First-principles data

## SrLa$_{2}$Cu$_{3}$Ag$_{3}$ in P$\bar{6}$2m
PET-OMAD-S (machine-learned potential) results
remark: doubtful: it relaxed to a cell whose proportions differ from the given one's by over 8%
bulk modulus: 54 GPa